Calculated properties

tantalum niobium nitride (Ta2NbN3) [P-6] was studied in revPBE, where its formation energy equals -1.23 eV per atom.
Within r2SCAN, InSi [Fm-3m] (remark: doubtful: it includes the strain energy of another functional's geometry) is found to have a formation energy of 0.44 eV per atom.
NbSe6Te2W3 [P3m1] was studied in PBE+D3(BJ), where its formation energy equals -0.49 eV per atom.
Experimentally, Cl5P (P4/n) has a formation enthalpy of -443.5 kJ/mol (298 K). Cl5P [P21/c] was studied in PBE+D3(BJ), where its formation energy equals -0.69 eV per atom.